Calculated properties

When monoclinic ZrTiNi2P2 (P21/m, #11) is calculated with r2SCAN meta-GGA, the heat of formation is -1.15 eV per atom. We ran HSE06 hybrid DFT on Cs2CuPdI5 (Pmm2) and found that its theoretical Eg (direct) is 1.46 eV. When trigonal NbSeS (P-3m1, #164) is calculated with r²SCAN+rVV10 (remark: the magnetic order is undecided), the maximum atomic magnetic moment μ_max is 0.45 Bohr magnetons, the magnetisation μ0M is 0.15 T, the abs(P(EF)) is 65 % and the E(lowest non-FM order) − E(FM) is 1 meV per magnetic atom. When hexagonal MgHgZn (P63/mmc, #194) is calculated with r2SCAN meta-GGA, the heat of formation is -0.11 eV per atom. When orthorhombic Ta2Ni2H3 (Pmc21, #26) is calculated with r2SCAN meta-GGA, the volume is 9.2 Å3/atom. We ran HSE06 hybrid DFT on hexagonal Ba2NiTiO5 (P63/mmc, #194) and found that its theoretical Eg (direct) is 1.96 eV. We ran G0W0@r²SCAN on AlSbO4 (I41md) (start: r²SCAN) and found that its smallest direct energy gap from single-shot GW with r²SCAN orbitals and eigenvalues is 4.35 eV and its energy of the minimum direct gap above Eg in r²SCAN-based G₀W₀ is 0.00 eV. When cubic LiPtIn2 (Fm-3m, #225) is calculated with r²SCAN, from the optical spectrum, the intraband plasma energy ħω_p is 7.24 eV. When LiSc2Be6P6 (P-31m) is calculated with r2SCAN meta-GGA, the volume is 14.1 Å3/atom. When monoclinic CaThTa2O8 (C2, #5) is calculated with r2SCAN meta-GGA, the volume is 13.0 Å3/atom. When monoclinic BiSbTeSe2 (P21/m, #11) is calculated with r²SCAN+rVV10, the volume is 30.1 Å3/atom. When Cs2AgBiCl6 double perovskite (Fm-3m) is calculated with G0W0@r²SCAN, before the exciton, the theoretical QP gap Eg (G₀W₀, no e–h interaction) is 3.39 eV. We ran r²SCAN+rVV10 on TlGeIBr2 (Cm) and found that its DOS effective mass of electrons mde is 0.58 m0, its smallest principal value of the conduction-band effective mass tensor is 0.07 m0, its electron effective mass in the heaviest direction is 1.09 m0, its splitting between the lowest and next conduction bands at the conduction band minimum is 0.40 eV, its hole density-of-states effective mass is 0.13 m0 and its hole effective mass in the lightest direction is 0.09 m0. When AlWO3F3 (R3) is calculated with r2SCAN meta-GGA, the volume is 12.6 Å3/atom. We ran r²SCAN, from the optical spectrum on hexagonal Mg3AuGa2Al3 (P-62m, #189) and found that its intraband plasma energy ħω_p is 6.18 eV. When trigonal Li3(CN2)(OCN) (P3m1, #156) is calculated with HSE06 hybrid DFT, the magnetization M is 0.00 μB per atom. We ran HSE06 hybrid DFT on orthorhombic RbNa2Bi (Pmmn, #59) and found that its theoretical VBM–CBM gap is 0.30 eV. We ran r2SCAN meta-GGA on CsTlO2 (I4/mcm) and found that its high-frequency dielectric constant ε∞ is 3.75, its lowest optical phonon frequency at Γ is 47 cm-1 and its highest Γ-point phonon frequency including LO–TO splitting is 688 cm-1. When rhombohedral RbNaPb2O3 (R32, #155) is calculated with HSE06 hybrid DFT, the theoretical Eg (direct) is 3.09 eV, the mass per unit volume is 6.11 g/cm3 and the energy above the lowest-energy combination of other phases is 6 meV/atom. We ran r2SCAN meta-GGA on cubic Na3MoO4Cl (P-43m, #215) and found that its low-frequency dielectric constant is 8.4. When orthorhombic NaGe3P3 (Pmc21, #26) is calculated with r²SCAN, averaged at 300 K, the average hole effective mass is 0.94 m0. When wurtzite AlN (P63mc, #186) is calculated with GW (G0W0@r²SCAN), the theoretical VBM–CBM gap is 6.36 eV. In experiments on it, the band gap is 6.1 eV. When tetragonal Cs2Hg3PbBi4 (P4mm, #99) is calculated with r²SCAN+rVV10, the volume is 37.1 Å3/atom. We ran r2SCAN meta-GGA on CdZn(CO3)2 (R-3) and found that its magnetization M is 0.00 μB per atom.